First-principles data

r²SCAN+SOC gives electron carriers in HfSrSi₃O₉ (P6̄c2, No. 188) a maximum power factor per unit relaxation time (PF/τ) at 300 K of 2.9 ×10¹⁰ W/(m K² s), a maximum power factor per unit relaxation time (PF/τ) at 600 K of 7.8 ×10¹⁰ W/(m K² s) and a maximum power factor per unit relaxation time (PF/τ) at 900 K of 14 ×10¹⁰ W/(m K² s). HSE06+SOC gives valence-band holes in Bi₂GeS₄ (R3̄m, No. 166) a maximum power factor per unit relaxation time (PF/τ) at 300 K of 33 ×10¹⁰ W/(m K² s), a maximum power factor per unit relaxation time (PF/τ) at 600 K of 72 ×10¹⁰ W/(m K² s) and a maximum power factor per unit relaxation time (PF/τ) at 900 K of 86 ×10¹⁰ W/(m K² s). HSE06+SOC predicts that electron carriers in titanium disulfide (R3̄m, No. 166) has a maximum power factor per unit relaxation time (PF/τ) at 300 K of 21 ×10¹⁰ W/(m K² s), a maximum power factor per unit relaxation time (PF/τ) at 600 K of 62 ×10¹⁰ W/(m K² s) and a maximum power factor per unit relaxation time (PF/τ) at 900 K of 100 ×10¹⁰ W/(m K² s). HSE06+SOC predicts that valence-band holes in InBiBa₂S₅ (Cmc2₁, No. 36) has a maximum power factor per unit relaxation time (PF/τ) at 300 K of 9.6 ×10¹⁰ W/(m K² s), a maximum power factor per unit relaxation time (PF/τ) at 600 K of 20 ×10¹⁰ W/(m K² s) and a maximum power factor per unit relaxation time (PF/τ) at 900 K of 25 ×10¹⁰ W/(m K² s). HSE06+SOC gives electron carriers in lithium pyrosilicate (P4̄2₁m, No. 113) a maximum power factor per unit relaxation time (PF/τ) at 300 K of 3.3 ×10¹⁰ W/(m K² s), a maximum power factor per unit relaxation time (PF/τ) at 600 K of 9.1 ×10¹⁰ W/(m K² s) and a maximum power factor per unit relaxation time (PF/τ) at 900 K of 17 ×10¹⁰ W/(m K² s). r²SCAN+SOC gives electron carriers in Hf₂La₂O₅S₂ (I4/mmm, No. 139) a maximum power factor per unit relaxation time (PF/τ) at 300 K of 4.8 ×10¹⁰ W/(m K² s), a maximum power factor per unit relaxation time (PF/τ) at 600 K of 9.2 ×10¹⁰ W/(m K² s) and a maximum power factor per unit relaxation time (PF/τ) at 900 K of 13 ×10¹⁰ W/(m K² s). HSE06+SOC predicts that holes in Ag2SiSe3 (Cc) has a maximum power factor per unit relaxation time (PF/τ) at 300 K of 15 ×10¹⁰ W/(m K² s), a maximum power factor per unit relaxation time (PF/τ) at 600 K of 21 ×10¹⁰ W/(m K² s) and a maximum power factor per unit relaxation time (PF/τ) at 900 K of 23 ×10¹⁰ W/(m K² s). r²SCAN+SOC predicts that valence-band holes in lithium triniobate (Cmcm, No. 63) (remark: The holes are so heavy that they may hop rather than move in bands, which the calculation assumes) has a maximum power factor per unit relaxation time (PF/τ) at 300 K of 10 ×10¹⁰ W/(m K² s), a maximum power factor per unit relaxation time (PF/τ) at 600 K of 15 ×10¹⁰ W/(m K² s) and a maximum power factor per unit relaxation time (PF/τ) at 900 K of 17 ×10¹⁰ W/(m K² s). r²SCAN+SOC gives valence-band holes in diopside (calcium magnesium metasilicate) a maximum power factor per unit relaxation time (PF/τ) at 300 K of 12 ×10¹⁰ W/(m K² s), a maximum power factor per unit relaxation time (PF/τ) at 600 K of 19 ×10¹⁰ W/(m K² s) and a maximum power factor per unit relaxation time (PF/τ) at 900 K of 20 ×10¹⁰ W/(m K² s). HSE06+SOC gives electron carriers in PdSr₄O₆ (R3̄c, No. 167) a maximum power factor per unit relaxation time (PF/τ) at 300 K of 20 ×10¹⁰ W/(m K² s), a maximum power factor per unit relaxation time (PF/τ) at 600 K of 29 ×10¹⁰ W/(m K² s) and a maximum power factor per unit relaxation time (PF/τ) at 900 K of 30 ×10¹⁰ W/(m K² s). HSE06+SOC gives electron carriers in Sc₃RbF₁₀ (Pmma, No. 51) a maximum power factor per unit relaxation time (PF/τ) at 300 K of 13 ×10¹⁰ W/(m K² s), a maximum power factor per unit relaxation time (PF/τ) at 600 K of 27 ×10¹⁰ W/(m K² s) and a maximum power factor per unit relaxation time (PF/τ) at 900 K of 32 ×10¹⁰ W/(m K² s). r²SCAN+SOC gives valence-band holes in Cd₂HgSeS₂ (Cmc2₁, No. 36) (remark: The undoped crystal's own electrons and holes change the coefficient by 10 μV/K or more up to 10¹⁸ per cm³ at 900 K, and the second set's often at heavier doping and lower temperature too. Those values hang on the gap, and on giving electrons and holes the same relaxation time. r2SCAN usually makes a gap too narrow. HSE06 gives these bands a gap of 1.34 eV) a maximum power factor per unit relaxation time (PF/τ) at 300 K of 8.6 ×10¹⁰ W/(m K² s), a maximum power factor per unit relaxation time (PF/τ) at 600 K of 26 ×10¹⁰ W/(m K² s) and a maximum power factor per unit relaxation time (PF/τ) at 900 K of 43 ×10¹⁰ W/(m K² s).